Simulation summary

## Re5 cluster adsorbed on monolayer MoS2, lowest form found, unreacted with the surface
rev-vdW-DF2 results
remark: the same calculation in r2SCAN+rVV10 missed its lab check
E_f/atom, referenced to the bulk metal: 3.20 eV
energy released per atom on forming the adsorbed cluster from free gas-phase atoms (positive if exothermic): 4.89 eV

## elementary step SiHCl* → SiH* + Cl* at the Co/Si-terminated (110) surface of CoSi2
rev-vdW-DF2 results
remark: this method missed its lab check
ETS − EIS, with the adsorbed reactant as initial state: 0.28 eV

## H2O attack and B-N bond breaking in B(NH2)2-NHB(NH2)2 (cluster representing boron nitride), in water, 3 further explicit waters, in pure water, an alternative to the lowest path found, associative path
r²SCAN-D4/SMD//B3LYP-D4 results
remark: this method missed its lab check
effective activation Gibbs energy at 25 °C (maximum rise above the lowest preceding minimum, reactants included): 89.2 kJ mol⁻¹

## titanium silicide (Ti5Si3) in P63/mcm, iridium-on-silicon substitution (IrSi)
DFT (r2SCAN) results
atomic magnetic moment of iridium: 0 μ_B
V_rel: 2.7 Å³
shortest iridium-titanium distance: 2.62 Å
shortest iridium-silicon distance: 2.88 Å